Computed values

According to r²SCAN+U, monoclinic RbMnF5 in C2/c has a largest altermagnetic band splitting of 0.09 eV, a mean altermagnetic spin-splitting energy ⟨ΔE⟩ of 0.016 eV and an E(lowest non-altermagnetic order) − E(lowest altermagnetic order) of 0.0 meV per magnetic atom.
According to r²SCAN+rVV10, monoclinic Fe2VS4 in Cc has a largest altermagnetic band splitting of 0.58 eV, a mean altermagnetic spin-splitting energy ⟨ΔE⟩ of 0.058 eV and an E(lowest non-altermagnetic order) − E(lowest altermagnetic order) of 28.0 meV per magnetic atom.